According to HSE06, a (110) slab of Y2CoZn (Fm-3m, #225) (4.8 Å thick) has a work function of 2.92 eV.